{"compound": "CoCuAl", "space_group": "P3m1", "method": "DFT-PBE", "longitudinal sound velocity vl (polycrystalline) [km s⁻¹]": 5.600, "polycrystalline shear wave velocity [km s⁻¹]": 2.881, "Debye temperature (elastic) [K]": 414.0}
{"compound": "SnGe2Si21", "space_group": "Cmm2", "method": "GFN1-xTB (tight binding)", "longitudinal sound velocity vl (polycrystalline) [km s⁻¹]": 6.925, "polycrystalline shear wave velocity [km s⁻¹]": 3.578, "Debye temperature (elastic) [K]": 415.5}
{"compound": "rock-salt PbTe", "space_group": "Fm-3m", "method": "DFT (LDA)", "longitudinal sound velocity vl (polycrystalline) [km s⁻¹]": 3.230, "polycrystalline shear wave velocity [km s⁻¹]": 1.895, "Debye temperature (elastic) [K]": 196.9, "experiment": "longitudinal speed of sound = 2910 m/s (300 K, ultrasonic pulse-echo), transverse speed of sound = 1600 m/s, or 1.6 km/s (NaCl type), Debye temperature = 136 K (from elastic constants, ultrasonic wave velocity)"}
{"compound": "In4Ga2As3P3", "space_group": "P1", "method": "MACE-MPA-0 (machine-learned potential)", "longitudinal sound velocity vl (polycrystalline) [km s⁻¹]": 4.510, "polycrystalline shear wave velocity [km s⁻¹]": 2.384, "Debye temperature (elastic) [K]": 267.7}